{"formula": "low-density amorphous structure of InGaZnO4 at 5.24 grams per cubic centimetre", "case": "In atom (neighbours O at 2.03, 2.05, 2.08, 2.11 and 2.54 Å; nearest metal Zn at 3.05 Å; 3.33 Å from the defect) at an O vacancy (charge +1; the missing O was bonded to 3 In and 1 Zn; nearest metals In at 1.6 Å, In at 2.0 Å, In at 2.8 Å, Zn at 2.8 Å and Zn at 3.3 Å)", "xc": "LAK on r2SCAN geometries", "remark": "not checked against measurements; a learned potential made the glass; the isotropic part lacks core polarization; this form is never the stable one in HSE06", "¹¹⁵In hyperfine tensor average (Axx + Ayy + Azz)/3 [MHz]": 36.5, "principal ¹¹⁵In hyperfine coupling constant of least magnitude [MHz]": 34.2, "principal value of A(¹¹⁵In) with the second-largest magnitude [MHz]": 34.6, "largest-magnitude eigenvalue of the In-115 hyperfine matrix [MHz]": 40.8}
{"formula": "a-InGaZnO (In:Ga:Zn = 1:1:2)", "case": "In atom (neighbours O at 2.03, 2.05, 2.14, 2.16 and 2.62 Å; nearest metal Zn at 3.12 Å; 4.28 Å from the defect) at an O vacancy (charge +1; the missing O was bonded to 2 Ga and 1 Zn; nearest metals Ga at 1.9 Å, Zn at 2.6 Å, Ga at 2.9 Å, Zn at 3.1 Å and Zn at 3.2 Å)", "xc": "HSE06 on r2SCAN geometries", "remark": "not checked against measurements; a learned potential made the glass; this method's Ga and In couplings were 30 to 70% too small in two measured radicals; the isotropic part lacks core polarization; this form is never the stable one in HSE06", "¹¹⁵In hyperfine tensor average (Axx + Ayy + Azz)/3 [MHz]": 62.1, "principal ¹¹⁵In hyperfine coupling constant of least magnitude [MHz]": 60.1, "principal value of A(¹¹⁵In) with the second-largest magnitude [MHz]": 60.6, "largest-magnitude eigenvalue of the In-115 hyperfine matrix [MHz]": 65.6}
{"formula": "amorphous In-Ga-Zn oxide (In:Ga:Zn = 4:1:1)", "case": "In atom (neighbours O at 2.06, 2.08, 2.12, 2.27 and 2.50 Å; nearest metal In at 3.19 Å; 2.26 Å from the defect) at an O vacancy (charge +1; the missing O was bonded to 3 In and 1 Zn; nearest metals In at 2.0 Å, In at 2.3 Å, Zn at 2.4 Å, In at 2.4 Å and Zn at 3.2 Å)", "xc": "r2SCAN", "remark": "not checked against measurements; a learned potential made the glass; it may ionize in a larger cell; this method's Ga and In couplings were 30 to 70% too small in two measured radicals; the isotropic part lacks core polarization; this form is never the stable one in HSE06", "¹¹⁵In hyperfine tensor average (Axx + Ayy + Azz)/3 [MHz]": 394, "principal ¹¹⁵In hyperfine coupling constant of least magnitude [MHz]": 384, "principal value of A(¹¹⁵In) with the second-largest magnitude [MHz]": 385, "largest-magnitude eigenvalue of the In-115 hyperfine matrix [MHz]": 412}
{"formula": "amorphous oxide of In and Ga in the atomic ratio 1:2", "case": "In atom (neighbours O at 2.07, 2.11, 2.13 and 2.24 Å; nearest metal Ga at 2.81 Å; 2.77 Å from the defect) with the most spin in its sphere at an O vacancy holding one H (charge 0; as H on metal; the missing O was bonded to 3 In and 1 Ga; nearest metals Ga at 1.8 Å, In at 2.2 Å, In at 2.4 Å, In at 2.8 Å and Ga at 3.0 Å)", "xc": "HSE06 on r2SCAN geometries", "remark": "not checked against measurements; a learned potential made the glass; this method's Ga and In couplings were 30 to 70% too small in two measured radicals; the isotropic part lacks core polarization; this form is never the stable one in HSE06", "¹¹⁵In hyperfine tensor average (Axx + Ayy + Azz)/3 [MHz]": 2667, "principal ¹¹⁵In hyperfine coupling constant of least magnitude [MHz]": 2588, "principal value of A(¹¹⁵In) with the second-largest magnitude [MHz]": 2594, "largest-magnitude eigenvalue of the In-115 hyperfine matrix [MHz]": 2817}